tetragonal MoCoNiCu [#119]
functional: DFT-PBE
lattice constant a: 3.589 Å
cell length c: 7.515 Å
density ρ: 9.505 g/cm3
avg. NN distance rNN: 2.538 Å
min. Cu–1NN distance: 2.538 Å
longest Cu–X distance (X = first-shell neighbor): 2.598 Å

tetragonal RuNiAl₂ [#123], -1% biaxial strain in the (110) plane
functional: DFT-PBEsol
lattice constant a: 2.965 Å
cell length c: 5.619 Å
density ρ: 7.183 g/cm3
avg. NN distance rNN: 2.508 Å
min. Ni–1NN distance: 2.505 Å
longest Ni–X distance (X = first-shell neighbor): 2.965 Å

GaGeTe, isolated sheet
functional: DFT-PBE
lattice constant a: 4.117 Å
avg. NN distance rNN: 2.546 Å
thickness between the outermost atoms: 8.302 Å

Ti5NbC3N3 [P3m1], -3% uniaxial strain along [1-100]
functional: DFT-PBE
lattice constant a: 2.986 Å
cell length c: 15.13 Å
density ρ: 5.729 g/cm3
avg. NN distance rNN: 2.117 Å
min. Ti–1NN distance: 2.098 Å
longest Ti–X distance (X = first-shell neighbor): 2.168 Å